With r²SCAN+rVV10, we obtain for the reaction O-H* + (O)2Zr(C5H5)(NMe2)* → (O)3Zr(C5H5)* + HNMe2 (later ligand exchange; following O-H* + ZrCp(NMe2)3 → O-Zr(C5H5)(NMe2)2* + HNMe2 and then O-H* + O-Zr(C5H5)(NMe2)2* → (O)2Zr(C5H5)(NMe2)* + HNMe2; the grafted Zr is bonded to two O of the surface) on amorphous SiO<sub>2</sub> with 4.1 OH groups per square nanometer (1.45 nm² cell) (remark: one patch of a glass that a learned potential made) a zero-point vibrational energy correction to the barrier height of -0.11 eV.
With RPBE, we obtain for aluminum-site cobalt in CsCl-type nickel monoaluminide (remark: not checked against measurements) an Ω<sub>rel</sub> of -2.3 Å3, an on-site magnetic moment of the solute of 1.4 μ_B, a change in total magnetic moment due to the defect of 1.7 μ_B, a rate of change of formation energy with (001) in-plane biaxial tensile strain of 15 meV/% and a strain coefficient of the formation energy for uniaxial stress along [100], tension positive of 5 meV/%.
With harmonic transition-state theory on optB88-vdW//rev-vdW-DF2, we obtain for the reaction SiI3* → SiI2* + I* on Si-terminated TiSi(210) (axes b < c < a) (remark: the same calculation in rev-vdW-DF2 missed its lab check on barriers; an adsorbate has partly split; further bonds break past the saddle) a log10(k<sub>f</sub>/s⁻¹) at 200 °C of 11.8, a log10(k<sub>f</sub>/s⁻¹) at 300 °C of 11.9 and a log10(k<sub>f</sub>/s⁻¹) at 400 °C of 11.9.
Calculations on cubic purple plague (space group Fm-3m, no. 225) (fluorite-type structure, in tension along [100], other stresses relaxed) with r2SCAN yield a minimum eigenvalue of the acoustic tensor at 12.5% tensile strain of 9.9 GPa and a minimum eigenvalue of the acoustic tensor at 15% tensile strain of 2.6 GPa.
With RPBE//rev-vdW-DF2, we obtain for the Ru(PF<sub>2</sub>)(PF<sub>3</sub>)* fragmentation step giving Ru(PF<sub>2</sub>)* + PF<sub>3</sub>* on an Ru(0001) slab a forward barrier E<sub>a</sub>,fwd, referenced to the adsorbed reactant of 0.22 eV.
With r²SCAN on r²SCAN+rVV10 geometries, we obtain for a surface Mo atom (bonded to 2 O and 10 Mo, and to C of the adsorbate; 1.2 Å below the adsorbate-free surface's top heavy atom) beside intact adsorbed CO on Mo(110)-(2×1) with 0.5 ML of O in threefold hollow sites (coverage 0.89 per nm²) a Mo Bader charge (ground state) of 0.69 e and a Mo Bader charge (core-hole state, incl. hole charge) of 0.22 e.
With transition-state theory on ωB97M(2)//PBE0-D3(BJ) with Lindemann falloff, we obtain for the gas-phase reaction Ni(Me-amd)2 → Ni(CH3NC(CH3)NCH2) + HMe-amd (HMe-amd: N,N'-dimethylacetamidine, Me-amd: N,N'-dimethylacetamidinate) (remark: the same calculation in ωB97M-V missed its lab check on main-group rates; the saddle lies below the separated products; a ground state's spin is unsure; a bond opens before this saddle, over an unknown barrier) a decadic logarithm of the maximum rate coefficient in s⁻¹ at 300 °C in 100 Pa of N<sub>2</sub> of -6.8.
Calculations on SiCl<sub>2</sub>N(CH<sub>3</sub>)<sub>2</sub>/NiSi<sub>2</sub>(111) (Si-terminated) with rev-vdW-DF2 (remark: this method missed its lab check) yield a formation energy relative to CH<sub>4</sub>(g), NH<sub>3</sub>(g), SiH<sub>4</sub>(g), HCl(g) and H<sub>2</sub>(g) of -1.22 eV.